Relaxed structures from a DFT study of Mn on Ge's site at the 30° Shockley partial in Ge (Fd-3m)

They can include metastable forms and reference structures, such as a clean host or a free molecule. Learned potentials proposed many of the starting structures, and made any amorphous part.

The defect in the dipole's cell (Ge575Mn, charge +1, net moment 4 μB), relaxed in r2SCAN:
576
Lattice="21.4749 -19.7064 0.976 20.3655 19.7064 -0.8394 0 0 16.0607" pbc="T T T"
Ge 12.511 9.423 -0.336
Ge 28.773 10.248 -0.278
Ge 17.222 6.146 -0.162
Ge 26.499 6.957 -0.179
Ge 19.522 9.419 -0.153
Ge 26.472 9.409 -0.197
Ge 14.849 10.236 -0.221
Ge 14.873 12.708 -0.202
Ge 17.279 3.686 -0.089
Ge 24.255 3.683 -0.064
Ge 24.191 6.139 -0.13
Ge 19.545 6.958 -0.132
Ge 21.842 10.234 -0.149
Ge 21.848 12.694 -0.123
Ge 17.211 13.519 -0.135
Ge 24.164 13.513 -0.15
Ge 17.27 15.983 -0.058
Ge 24.201 15.972 -0.084
Ge 21.949 2.862 -0.043
Ge 19.61 16.808 -0.034
Ge 19.751 -0.414 0.094
Ge 15.198 0.405 0.078
Ge 22.053 0.405 0.079
Ge 19.894 -2.87 0.198
Ge 12.932 -0.429 0.155
Ge 12.969 -2.901 0.287
Ge 26.914 -2.852 0.286
Ge 29.329 -6.949 0.431
Ge 10.746 -6.302 0.458
Ge 31.659 -6.093 0.533
Ge 10.738 -3.894 0.456
Ge 31.679 -3.596 0.478
Ge 8.409 -7.025 0.581
Ge 6.137 -2.894 0.695
Ge 34.057 -2.843 0.803
Ge 6.2 -0.408 0.869
Ge 34.146 -0.36 1.019
Ge 3.941 0.429 0.968
Ge 41.267 -0.425 1.112
Ge 38.973 0.419 1.167
Ge 4.231 2.887 1.199
Ge 6.6 3.687 1.278
Ge 6.647 6.155 1.369
Ge 34.552 3.782 1.468
Ge 34.589 6.222 1.528
Ge 8.995 6.939 1.581
Ge 11.343 10.268 1.643
Ge 32.31 2.846 1.687
Ge 13.71 6.137 1.748
Ge 29.965 6.998 1.681
Ge 29.945 9.442 1.698
Ge 9.596 -0.652 1.79
Ge 11.433 2.811 1.752
Ge 13.754 3.67 1.834
Ge 27.673 6.143 1.815
Ge 16.038 6.959 1.828
Ge 16.025 9.425 1.802
Ge 18.354 10.238 1.849
Ge 25.313 10.225 1.818
Ge 25.311 12.677 1.839
Ge 18.46 2.863 1.943
Ge 25.432 2.866 1.943
Ge 27.734 3.685 1.884
Ge 20.713 6.138 1.885
Ge 23.027 6.953 1.876
Ge 23.001 9.409 1.856
Ge 18.369 12.702 1.876
Ge 20.695 13.518 1.893
Ge 23.069 16.806 1.946
Ge 25.567 0.408 2.043
Ge 20.774 3.679 1.951
Ge 20.746 15.979 1.967
Ge 16.288 -0.419 2.138
Ge 23.263 -0.416 2.073
Ge 11.745 0.383 2.135
Ge 18.589 0.407 2.099
Ge 18.761 -16.812 2.184
Ge 21.085 -15.986 2.165
Ge 21.14 -13.524 2.247
Ge 21.074 -3.687 2.215
Ge 16.423 -2.876 2.229
Ge 23.39 -2.872 2.224
Ge 30.332 -0.307 2.173
Ge 16.532 -12.684 2.298
Ge 23.467 -12.706 2.263
Ge 16.529 -10.231 2.33
Ge 23.487 -10.24 2.299
Ge 18.841 -9.417 2.293
Ge 25.817 -9.426 2.347
Ge 18.817 -6.961 2.282
Ge 25.811 -6.956 2.33
Ge 14.174 -6.166 2.347
Ge 21.131 -6.145 2.273
Ge 14.129 -3.71 2.292
Ge 28.117 -3.653 2.331
Ge 28.143 -6.131 2.413
Ge 9.579 -3.009 2.43
Ge 30.453 -2.787 2.428
Ge 30.491 -10.28 2.514
Ge 11.897 -9.464 2.455
Ge 11.881 -7.022 2.477
Ge 32.832 -6.951 2.576
Ge 7.253 -6.219 2.606
Ge 7.274 -3.779 2.648
Mn 32.6 0.557 2.658
Ge 35.175 -6.153 2.763
Ge 35.213 -3.678 2.835
Ge 7.574 0.377 2.795
Ge 37.574 -2.89 2.925
Ge 2.826 -0.427 2.968
Ge 0.54 0.419 3.025
Ge 37.742 -0.418 3.124
Ge 35.435 0.443 3.17
Ge 7.799 2.824 3.268
Ge 35.678 2.91 3.432
Ge 10.175 6.081 3.625
Ge 33.427 7 3.561
Ge 10.171 3.583 3.686
Ge 31.143 3.806 3.668
Ge 31.103 6.235 3.681
Ge 12.509 6.938 3.727
Ge 12.512 9.423 3.68
Ge 28.789 10.234 3.732
Ge 26.51 6.961 3.828
Ge 26.478 9.414 3.814
Ge 14.846 10.247 3.793
Ge 14.862 12.724 3.812
Ge 14.95 2.854 3.886
Ge 28.89 2.871 3.897
Ge 17.273 3.678 3.928
Ge 24.26 3.68 3.945
Ge 17.217 6.14 3.853
Ge 24.202 6.137 3.882
Ge 19.54 6.955 3.882
Ge 19.522 9.417 3.859
Ge 21.843 10.233 3.865
Ge 21.856 12.695 3.888
Ge 17.202 13.526 3.88
Ge 24.175 13.513 3.862
Ge 24.223 15.974 3.925
Ge 21.955 2.862 3.969
Ge 17.253 15.992 3.959
Ge 19.591 16.813 3.982
Ge 19.798 -0.413 4.096
Ge 26.647 -0.415 4.102
Ge 15.075 0.401 4.125
Ge 22.099 0.405 4.077
Ge 28.924 0.396 4.054
Ge 22.217 -16.816 4.166
Ge 17.625 -15.979 4.215
Ge 24.557 -15.987 4.189
Ge 17.596 -3.695 4.236
Ge 19.901 -2.871 4.211
Ge 12.766 -0.454 4.232
Ge 17.668 -13.52 4.29
Ge 24.619 -13.525 4.275
Ge 19.984 -12.702 4.263
Ge 26.958 -12.715 4.341
Ge 19.995 -10.242 4.298
Ge 15.367 -9.427 4.349
Ge 22.315 -9.427 4.302
Ge 15.345 -6.974 4.342
Ge 22.296 -6.967 4.29
Ge 17.652 -6.151 4.291
Ge 24.618 -6.156 4.321
Ge 24.567 -3.697 4.255
Ge 12.971 -2.903 4.308
Ge 26.883 -2.864 4.297
Ge 13.066 -10.27 4.43
Ge 26.985 -10.245 4.369
Ge 29.332 -6.95 4.448
Ge 29.324 -9.434 4.492
Ge 10.699 -6.175 4.481
Ge 10.682 -3.711 4.487
Ge 31.674 -3.607 4.492
Ge 8.405 -7.023 4.596
Ge 31.668 -6.099 4.551
Ge 6.182 -2.926 4.699
Ge 34.051 -2.843 4.847
Ge 6.398 -0.459 4.815
Ge 4.095 0.408 4.93
Ge 41.177 -0.418 5.131
Ge 32.147 0.62 5.133
Ge 34.341 -0.396 5.239
Ge 38.87 0.423 5.191
Ge 4.254 2.877 5.201
Ge 6.614 3.68 5.273
Ge 6.656 6.15 5.372
Ge 34.568 3.768 5.478
Ge 34.583 6.206 5.549
Ge 9.001 6.939 5.591
Ge 32.27 2.987 5.66
Ge 29.962 6.995 5.728
Ge 29.946 9.439 5.728
Ge 11.344 10.269 5.659
Ge 11.404 2.793 5.783
Ge 13.7 6.124 5.767
Ge 27.665 6.153 5.836
Ge 16.031 6.951 5.842
Ge 16.023 9.42 5.811
Ge 25.312 10.221 5.832
Ge 13.738 3.652 5.854
Ge 27.713 3.699 5.888
Ge 20.716 6.137 5.896
Ge 23.029 6.952 5.886
Ge 23 9.408 5.868
Ge 18.354 10.234 5.861
Ge 18.372 12.698 5.882
Ge 25.306 12.672 5.858
Ge 20.699 13.518 5.9
Ge 23.079 16.809 5.948
Ge 18.465 2.863 5.954
Ge 25.419 2.865 5.965
Ge 20.777 3.679 5.963
Ge 20.754 15.979 5.968
Ge 16.326 -0.42 6.104
Ge 23.226 -0.419 6.124
Ge 30.162 -0.401 6.065
Ge 18.617 0.407 6.081
Ge 25.516 0.408 6.105
Ge 18.74 -16.816 6.208
Ge 21.069 -15.988 6.186
Ge 21.069 -3.691 6.234
Ge 16.428 -2.878 6.235
Ge 23.381 -2.874 6.241
Ge 21.129 -13.527 6.264
Ge 16.524 -12.688 6.313
Ge 23.456 -12.706 6.281
Ge 16.526 -10.236 6.348
Ge 23.479 -10.244 6.315
Ge 18.837 -9.42 6.31
Ge 18.812 -6.964 6.302
Ge 25.801 -6.968 6.345
Ge 21.126 -6.149 6.291
Ge 14.134 -3.714 6.312
Ge 28.091 -3.679 6.345
Ge 11.577 0.357 6.257
Ge 11.896 -9.467 6.442
Ge 25.809 -9.432 6.365
Ge 11.885 -7.028 6.44
Ge 14.178 -6.169 6.354
Ge 28.13 -6.146 6.425
Ge 30.419 -2.831 6.43
Ge 30.492 -10.281 6.527
Ge 32.834 -6.952 6.596
Ge 7.246 -6.225 6.627
Ge 9.548 -3 6.577
Ge 7.253 -3.787 6.696
Ge 35.175 -6.15 6.792
Ge 35.214 -3.674 6.875
Ge 2.88 -0.421 6.912
Ge 7.394 0.415 6.914
Ge 37.577 -2.882 6.955
Ge 0.585 0.419 6.976
Ge 9.53 -0.647 7.25
Ge 37.731 -0.412 7.214
Ge 35.431 0.458 7.323
Ge 7.765 2.847 7.3
Ge 35.654 2.921 7.471
Ge 10.166 6.085 7.643
Ge 33.427 7.013 7.581
Ge 10.154 3.591 7.706
Ge 31.144 3.729 7.725
Ge 31.128 6.181 7.715
Ge 12.505 6.937 7.743
Ge 12.513 9.421 7.693
Ge 28.774 10.244 7.744
Ge 26.497 6.96 7.848
Ge 26.472 9.411 7.831
Ge 14.85 10.237 7.805
Ge 14.877 12.709 7.822
Ge 14.966 2.854 7.899
Ge 28.864 2.895 7.904
Ge 17.281 3.685 7.94
Ge 17.224 6.145 7.865
Ge 24.191 6.139 7.899
Ge 19.546 6.957 7.896
Ge 19.524 9.418 7.873
Ge 21.844 10.233 7.879
Ge 21.849 12.694 7.903
Ge 17.216 13.517 7.891
Ge 24.165 13.512 7.877
Ge 24.202 15.971 7.942
Ge 21.946 2.86 7.987
Ge 24.25 3.683 7.963
Ge 17.278 15.98 7.965
Ge 19.618 16.808 7.991
Ge 19.749 -0.416 8.127
Ge 26.725 -0.414 8.109
Ge 15.202 0.404 8.109
Ge 22.048 0.404 8.111
Ge 29.013 0.443 8.051
Ge 22.23 -16.818 8.17
Ge 17.611 -15.981 8.24
Ge 24.568 -15.991 8.191
Ge 19.893 -2.872 8.229
Ge 12.935 -0.429 8.186
Ge 17.661 -13.522 8.309
Ge 24.624 -13.529 8.281
Ge 19.979 -12.704 8.281
Ge 19.995 -10.243 8.314
Ge 22.314 -9.426 8.319
Ge 22.298 -6.966 8.306
Ge 24.62 -6.152 8.336
Ge 17.641 -6.149 8.308
Ge 17.588 -3.691 8.254
Ge 24.566 -3.691 8.271
Ge 12.97 -2.901 8.317
Ge 26.885 -2.868 8.315
Ge 26.965 -12.724 8.351
Ge 26.986 -10.252 8.382
Ge 13.05 -10.246 8.448
Ge 15.361 -9.428 8.366
Ge 15.335 -6.976 8.36
Ge 29.323 -9.437 8.507
Ge 29.326 -6.953 8.463
Ge 10.746 -6.303 8.487
Ge 10.739 -3.895 8.486
Ge 31.662 -3.604 8.513
Ge 8.41 -7.027 8.606
Ge 31.661 -6.098 8.566
Ge 6.138 -2.895 8.721
Ge 34.034 -2.83 8.886
Ge 6.2 -0.409 8.889
Ge 3.942 0.43 8.985
Ge 41.295 -0.426 9.121
Ge 39.012 0.418 9.173
Ge 4.232 2.886 9.225
Ge 34.244 -0.377 9.339
Ge 6.601 3.687 9.306
Ge 6.647 6.154 9.398
Ge 34.561 3.772 9.523
Ge 34.583 6.211 9.568
Ge 8.996 6.939 9.611
Ge 29.952 7.023 9.717
Ge 29.94 9.459 9.732
Ge 11.346 10.266 9.672
Ge 9.594 -0.652 9.818
Ge 11.433 2.811 9.782
Ge 32.257 3.004 9.764
Ge 13.711 6.136 9.777
Ge 27.665 6.158 9.849
Ge 16.028 9.421 9.827
Ge 25.313 10.226 9.848
Ge 13.754 3.669 9.865
Ge 27.711 3.703 9.916
Ge 20.714 6.139 9.916
Ge 16.039 6.956 9.855
Ge 23.028 6.954 9.907
Ge 23.001 9.41 9.886
Ge 18.357 10.235 9.877
Ge 18.374 12.697 9.902
Ge 25.31 12.678 9.868
Ge 20.7 13.516 9.92
Ge 18.462 2.864 9.975
Ge 25.418 2.868 9.977
Ge 20.775 3.68 9.983
Ge 20.754 15.976 9.992
Ge 23.076 16.805 9.974
Ge 23.245 -0.416 10.118
Ge 30.085 -0.395 10.11
Ge 18.593 0.408 10.134
Ge 25.538 0.41 10.094
Ge 18.767 -16.816 10.214
Ge 21.087 -15.985 10.193
Ge 21.07 -3.689 10.248
Ge 16.291 -0.418 10.171
Ge 11.744 0.383 10.164
Ge 21.14 -13.525 10.276
Ge 16.525 -12.686 10.333
Ge 23.465 -12.708 10.293
Ge 23.482 -10.246 10.329
Ge 18.838 -9.419 10.324
Ge 18.815 -6.963 10.313
Ge 21.127 -6.147 10.305
Ge 14.13 -3.708 10.323
Ge 16.424 -2.875 10.26
Ge 23.383 -2.872 10.258
Ge 16.526 -10.235 10.362
Ge 25.811 -9.433 10.378
Ge 25.8 -6.969 10.36
Ge 14.174 -6.163 10.377
Ge 28.128 -6.148 10.443
Ge 28.084 -3.682 10.364
Ge 30.405 -2.825 10.448
Ge 32.24 0.646 10.397
Ge 30.492 -10.281 10.544
Ge 11.896 -9.458 10.487
Ge 11.882 -7.019 10.508
Ge 9.578 -3.009 10.459
Ge 32.841 -6.955 10.605
Ge 7.253 -6.221 10.634
Ge 7.273 -3.779 10.676
Ge 35.19 -6.167 10.796
Ge 7.567 0.376 10.823
Ge 35.239 -3.699 10.869
Ge 37.607 -2.896 10.955
Ge 2.842 -0.428 10.989
Ge 0.564 0.418 11.042
Ge 37.898 -0.437 11.169
Ge 35.641 0.404 11.245
Ge 7.798 2.823 11.298
Ge 35.704 2.887 11.469
Ge 33.432 7.013 11.598
Ge 10.17 3.582 11.716
Ge 31.108 3.885 11.741
Ge 10.174 6.079 11.655
Ge 31.095 6.293 11.729
Ge 12.513 9.421 11.709
Ge 12.509 6.936 11.757
Ge 26.477 9.42 11.848
Ge 14.851 10.232 11.822
Ge 28.786 10.242 11.769
Ge 14.875 12.703 11.838
Ge 14.95 2.855 11.917
Ge 28.878 2.892 11.92
Ge 17.217 6.141 11.884
Ge 24.2 6.14 11.916
Ge 19.54 6.956 11.913
Ge 26.507 6.967 11.865
Ge 19.522 9.417 11.891
Ge 21.843 10.234 11.896
Ge 21.856 12.695 11.92
Ge 17.213 13.513 11.911
Ge 24.175 13.513 11.893
Ge 21.956 2.864 12.004
Ge 17.273 3.68 11.959
Ge 24.26 3.683 11.983
Ge 17.273 15.975 11.987
Ge 24.223 15.974 11.956
Ge 19.608 16.806 12.011
Ge 19.801 -0.411 12.136
Ge 26.656 -0.411 12.145
Ge 22.102 0.409 12.126
Ge 28.924 0.423 12.097
Ge 22.226 -16.816 12.191
Ge 17.638 -15.978 12.244
Ge 24.563 -15.986 12.217
Ge 19.902 -2.868 12.245
Ge 15.074 0.402 12.156
Ge 17.674 -13.52 12.32
Ge 24.623 -13.524 12.303
Ge 19.989 -12.7 12.293
Ge 19.997 -10.24 12.328
Ge 22.317 -9.425 12.333
Ge 22.297 -6.965 12.321
Ge 17.654 -6.148 12.322
Ge 17.598 -3.692 12.268
Ge 24.567 -3.693 12.288
Ge 12.97 -2.901 12.339
Ge 26.883 -2.862 12.335
Ge 12.765 -0.453 12.262
Ge 26.961 -12.714 12.371
Ge 26.988 -10.244 12.399
Ge 15.369 -9.42 12.38
Ge 15.347 -6.969 12.372
Ge 24.619 -6.152 12.352
Ge 13.069 -10.261 12.462
Ge 29.326 -9.432 12.522
Ge 29.336 -6.948 12.476
Ge 10.698 -6.17 12.511
Ge 10.681 -3.707 12.517
Ge 31.689 -3.6 12.515
Ge 8.403 -7.017 12.63
Ge 31.674 -6.095 12.572
Ge 6.182 -2.927 12.73
Ge 6.395 -0.459 12.848
Ge 34.085 -2.858 12.874
Ge 4.091 0.407 12.965
Ge 32.332 0.637 12.972
Ge 34.482 -0.423 13.228
Ge 41.253 -0.428 13.168
Ge 38.978 0.418 13.224
Ge 4.254 2.877 13.232
Ge 6.615 3.679 13.304
Ge 6.656 6.15 13.403
Ge 34.596 3.773 13.502
Ge 32.302 2.992 13.647
Ge 34.598 6.212 13.576
Ge 9.001 6.938 13.621
Ge 11.344 10.269 13.688
Ge 11.402 2.793 13.813
Ge 13.699 6.124 13.798
Ge 29.96 7.013 13.779
Ge 16.024 9.418 13.845
Ge 29.944 9.453 13.77
Ge 13.736 3.652 13.885
Ge 27.724 3.7 13.93
Ge 20.715 6.14 13.929
Ge 27.667 6.156 13.87
Ge 16.031 6.95 13.874
Ge 23.028 6.954 13.92
Ge 22.999 9.41 13.901
Ge 18.354 10.232 13.894
Ge 25.311 10.223 13.866
Ge 18.374 12.696 13.919
Ge 25.305 12.674 13.892
Ge 20.7 13.516 13.935
Ge 30.301 -0.353 14.024
Ge 18.465 2.866 13.987
Ge 25.429 2.867 14.001
Ge 20.777 3.682 13.996
Ge 20.756 15.977 14.005
Ge 23.081 16.808 13.983
Ge 16.323 -0.419 14.135
Ge 18.614 0.41 14.114
Ge 18.765 -16.814 14.232
Ge 21.086 -15.982 14.213
Ge 23.256 -0.412 14.168
Ge 25.56 0.413 14.163
Ge 21.139 -13.522 14.293
Ge 16.536 -12.68 14.341
Ge 23.464 -12.7 14.311
Ge 23.486 -10.237 14.344
Ge 18.843 -9.415 14.341
Ge 18.817 -6.959 14.333
Ge 21.131 -6.143 14.323
Ge 14.134 -3.711 14.343
Ge 21.075 -3.685 14.266
Ge 16.427 -2.876 14.266
Ge 23.388 -2.869 14.277
Ge 11.574 0.357 14.287
Ge 16.531 -10.229 14.376
Ge 25.816 -9.423 14.395
Ge 25.812 -6.956 14.374
Ge 14.179 -6.166 14.384
Ge 28.117 -3.658 14.374
Ge 30.452 -2.8 14.449
Ge 11.896 -9.46 14.472
Ge 11.885 -7.022 14.47
Ge 28.143 -6.131 14.453
Ge 30.493 -10.281 14.558
Ge 32.835 -6.949 14.624
Ge 9.547 -2.999 14.609
Ge 7.244 -6.222 14.661
Ge 7.251 -3.785 14.73
Ge 35.185 -6.178 14.814
Ge 35.236 -3.714 14.886
Ge 7.39 0.414 14.949
Ge 37.592 -2.897 14.974
Ge 2.885 -0.422 14.96
Ge 0.593 0.417 15.034
Ge 37.818 -0.431 15.209
Ge 9.527 -0.646 15.283
Ge 35.547 0.442 15.281
Ge 7.763 2.847 15.332
Ge 35.678 2.915 15.494
Ge 33.436 7.018 15.604
Ge 10.152 3.591 15.738
Ge 10.165 6.085 15.674
Ge 31.149 6.159 15.737
Ge 31.195 3.691 15.756
Ge 12.503 6.938 15.774
Ge 14.963 2.854 15.929
Ge 28.902 2.885 15.929
Ge 26.843 -0.395 16.148
Ge 29.191 0.446 16.111
Ge 22.233 -16.817 16.204
Ge 24.571 -15.99 16.224
Ge 17.626 -15.977 16.259
Ge 17.671 -13.517 16.336
Ge 24.627 -13.527 16.313
Ge 19.988 -12.699 16.309
Ge 20.001 -10.238 16.343
Ge 22.322 -9.42 16.349
Ge 22.308 -6.958 16.336
Ge 17.643 -6.147 16.338
Ge 17.589 -3.689 16.284
Ge 24.586 -3.678 16.3
Ge 26.966 -12.723 16.382
Ge 26.988 -10.249 16.412
Ge 15.364 -9.426 16.395
Ge 15.336 -6.973 16.39
Ge 24.633 -6.141 16.366
Ge 13.053 -10.24 16.474
Ge 29.324 -9.435 16.537
